Simulation summary

monoclinic HfO2 [P21/c], Rh on Hf's site, net spin 3 μB at charge +2 and 2 μB at charge +1 by HISS (remark: the same atoms are lower as another defect; the spin is unsure; a lower electronic state was found; the host also self-traps holes; such barriers missed their lab check, and real ones can be far lower) -> classical barrier to hole trapping by the defect in charge state +1, from configuration-coordinate curves 0.04 eV, Marcus activation energy for hole capture by the defect in charge state +1 0.04 eV